Computed values

## gaseous SeHCl, name: chlorohydridoselenium
binary-encounter-Bethe (BEB) theory on G0W0 levels//ωB97X-D3(BJ) results
remark: not checked against measurements
total electron-impact ionization cross section Q$_{ion}$(10 eV): 0.0950 Å²
total electron-impact ionization cross section Q$_{ion}$(12 eV): 0.519 Å²
total electron-impact ionization cross section Q$_{ion}$(15 eV): 1.66 Å²
total electron-impact ionization cross section Q$_{ion}$(20 eV): 3.77 Å²
total electron-impact ionization cross section Q$_{ion}$(30 eV): 6.36 Å²
total electron-impact ionization cross section Q$_{ion}$(50 eV): 8.12 Å²

## gaseous MoH(CO)5, name: pentacarbonylhydridomolybdenum
binary-encounter-Bethe (BEB) theory on G0W0 levels//ωB97X-D3(BJ) results
remark: not checked against measurements
total electron-impact ionization cross section Q$_{ion}$(10 eV): 0.672 Å²
total electron-impact ionization cross section Q$_{ion}$(12 eV): 1.64 Å²
total electron-impact ionization cross section Q$_{ion}$(15 eV): 3.04 Å²
total electron-impact ionization cross section Q$_{ion}$(20 eV): 6.78 Å²
total electron-impact ionization cross section Q$_{ion}$(30 eV): 13.3 Å²
total electron-impact ionization cross section Q$_{ion}$(50 eV): 19.0 Å²